First-principles data

Ti15Mn8Co8Ga (No. 216) by PBEsol, Reuss's bound at 300 K => BR (300 K, PBEsol) 196.1 GPa